Mn2LaSiN in Cmcm / DFT (r2SCAN) (remark: may be too low, without LO-TO splitting) / highest phonon frequency: 644 cm-1
V3S4 in C2/m / DFT (r2SCAN) / highest mode slope: 5.7 cm-1/GPa / highest mode Gruneisen parameter: 1.21 / least Gruneisen parameter of modes from 50 cm-1: 0.71 / bulk modulus: 83 GPa